First-principles data

We ran r2SCAN+U on iron titanium trioxide [Cc, #9] and found that its max. AM spin splitting is 0.07 eV, its avg. altermagnetic splitting ΔE<sub>avg</sub> is 0.019 eV and its E(lowest non-altermagnetic order) − E(lowest altermagnetic order) is 1.6 meV per magnetic atom.